{"compound": "Ir2 Ni1 V1", "space_group": "P4/mmm", "method": "r2SCAN", "plasma frequency [eV]": 4.89, "rms Fermi velocity [×10⁵ m/s]": 3.65, "resistivity times mean free path [×10⁻¹⁶ Ω m²]": 8.58, "lowest plasma frequency [eV]": 4.65, "highest plasma frequency [eV]": 5.01, "resistivity times mean free path along best axis [×10⁻¹⁶ Ω m²]": 8.34}
{"compound": "Au4 Ba2 Bi1 Zn3", "space_group": "P-4m2", "method": "r2SCAN", "plasma frequency [eV]": 3.56, "rms Fermi velocity [×10⁵ m/s]": 5.04, "resistivity times mean free path [×10⁻¹⁶ Ω m²]": 22.3, "lowest plasma frequency [eV]": 2.44, "highest plasma frequency [eV]": 4.00, "resistivity times mean free path along best axis [×10⁻¹⁶ Ω m²]": 18.0}
{"compound": "Ga1 Ni1 U1", "space_group": "P-62m", "method": "r2SCAN", "plasma frequency [eV]": 1.63, "rms Fermi velocity [×10⁵ m/s]": 1.94, "resistivity times mean free path [×10⁻¹⁶ Ω m²]": 38.6, "lowest plasma frequency [eV]": 1.39, "highest plasma frequency [eV]": 2.01, "resistivity times mean free path along best axis [×10⁻¹⁶ Ω m²]": 22.6}
{"compound": "BaZr4Se8", "space_group": "R-3m", "method": "r²SCAN+rVV10", "plasma frequency [eV]": 2.68, "rms Fermi velocity [×10⁵ m/s]": 4.74, "resistivity times mean free path [×10⁻¹⁶ Ω m²]": 33.3, "lowest plasma frequency [eV]": 0.71, "highest plasma frequency [eV]": 3.25, "resistivity times mean free path along best axis [×10⁻¹⁶ Ω m²]": 22.8}
{"compound": "Ga3 Ir1 Sc1", "space_group": "Pm-3m", "method": "r2SCAN", "plasma frequency [eV]": 2.94, "rms Fermi velocity [×10⁵ m/s]": 3.85, "resistivity times mean free path [×10⁻¹⁶ Ω m²]": 23.1}
{"compound": "Al4 Sc1 Y1", "space_group": "F-43m", "method": "r2SCAN", "plasma frequency [eV]": 3.85, "rms Fermi velocity [×10⁵ m/s]": 4.36, "resistivity times mean free path [×10⁻¹⁶ Ω m²]": 15.7}
{"compound": "Fe1 Ni1 Si1", "space_group": "Pnma", "method": "r2SCAN", "plasma frequency [eV]": 1.84, "rms Fermi velocity [×10⁵ m/s]": 2.07, "resistivity times mean free path [×10⁻¹⁶ Ω m²]": 32.9, "lowest plasma frequency [eV]": 1.55, "highest plasma frequency [eV]": 1.98, "resistivity times mean free path along best axis [×10⁻¹⁶ Ω m²]": 27.7}
{"compound": "Ag4 S8 Sb3", "space_group": "R-3m", "method": "r2SCAN", "plasma frequency [eV]": 2.44, "rms Fermi velocity [×10⁵ m/s]": 2.64, "resistivity times mean free path [×10⁻¹⁶ Ω m²]": 23.2, "lowest plasma frequency [eV]": 2.28, "highest plasma frequency [eV]": 2.52, "resistivity times mean free path along best axis [×10⁻¹⁶ Ω m²]": 21.8}